Calculated properties

| compound | space group | functional | result |
|---|---|---|---|
| triclinic C$_{8}$H$_{8}$N$_{2}$O$_{2}$ | P$\bar{1}$, No. 2 | r2SCAN+rVV10 shifted to the HSE06 gap | index of refraction at 35° to the b-axis for a wavelength of 589 nm 1.53; index of refraction at 589 nm along a principal axis tilted 37° from a 1.99; RI at 589 nm (47° from the c axis) 2.21 |
| Fe6Co | R-3 | r2SCAN meta-GGA | Fe–Co nearest-neighbor distance 2.45 Å |